Calculations on Fe1 Lu1 Zn4 (space group F-43m, no. 216) with DFT (r2SCAN) yield a volumetric mass density of 8.993 g/cc, an average nearest-neighbour interatomic distance of 2.653 Å, an a of 7.138 Å and a Fe-site bond length averaged over the 16 nearest neighbours of 2.990 Å.
With mBEEF, we obtain for LaPdCuZn (space group R3m) a mean density of states in a window of roughly ±0.2 eV centred on EF of 0.569 states/eV per atom and a mean Fermi velocity ⟨vF⟩ of 5.224 10⁵ m/s.
With r²SCAN+D3(BJ), we obtain for Ge5S4Se6 (space group P3m1) a formation energy per atom of -0.22 eV atom⁻¹.
With DFT-PBEsol, we obtain for Ti4MoWNi2 (space group P4/mmm) a theoretical electronic band gap of 0.00 eV.
With vdW-DF2, we obtain for Ag1 Cr1 Na1 O4 (space group I-4, no. 82) an electron band mass of 1.43 m₀.
Calculations on Cl1 K2 N2 (space group C2/m, no. 12) (uniaxial [100] strain of +0.75%) with v2-sregTM yield a mean density of states in a window of roughly ±0.2 eV centred on EF of 0.530 states/eV per atom.
Calculations on Cd5 S2 Se1 Te2 (space group R-3m, no. 166) with DFT-PBEsol yield a mean density of states in a window of roughly ±0.2 eV centred on EF of 0.231 states/eV per atom.
Calculations on Hf2 Se3 Te3 V1 (space group P3m1, no. 156) (in the Hf2TaSe3Te3 lattice) with PBEsol+DMFT yield a long-time d-shell moment in the paramagnet (maximum over sites) of 1.495 Bohr magnetons, a maximum instantaneous local moment of a d shell of 2.247 Bohr magnetons and a quasiparticle mass renormalisation of 2.462.
With HSE12, we obtain for As3 N5 (space group C2/c, no. 15) (under 20 GPa pressure) a theoretical electronic band gap of 3.24 eV.
With MS-PBEl, we obtain for Au1 Br4 Cs1 Rb1 (space group Pmmm, no. 47) a mean density of states in a window of roughly ±0.2 eV centred on EF of 0.461 states/eV per atom.
Calculations on Pb1 Te2 (space group I4/mcm, no. 140) with WC (remark: doubtful: it includes the strain energy of another functional's geometry) yield a formation energy per atom of -0.19 eV atom⁻¹.
With DFT-PBEsol, we obtain for ordered Ge1.5Si1.5N4 (space group R3, no. 146) (biaxially strained by +1.5% in the (0001) plane, cell otherwise fixed) a static relative permittivity of 10.6.
With vdW-DF-cx, we obtain for C9 Si2 Sn1 (space group P-4m2, no. 115) a mean density of states in a window of roughly ±0.4 eV centred on EF of 0.058 states/eV per atom.
With DFT-PBEsol, we obtain for Ni7 Ta1 (space group I4/mmm, no. 139) a volumetric mass density of 11.04 g/cc, an average nearest-neighbour interatomic distance of 2.463 Å, an a of 3.570 Å, a c-axis lattice parameter of 13.97 Å and a Ni-site bond length averaged over the 12 nearest neighbours of 2.503 Å.
Calculations on Al6 Mn1 Si2 (space group P-62m, no. 189) with DFT (r2SCAN) yield a C33 of 128.1 GPa, a C44 of 68.72 GPa, a Poisson's ratio (Voigt–Reuss–Hill average) of 0.252, an aggregate compressional wave velocity VP of 7.470 km s⁻¹, a transverse sound velocity vt of the polycrystalline aggregate of 4.300 km s⁻¹ and a ΘD (elastic) of 574.9 K.
With GLLB-SC, we obtain for C12H12N2Se2 (space group P-1, no. 2) a hole eff. mass (directional harmonic avg.) of 2.282 m₀.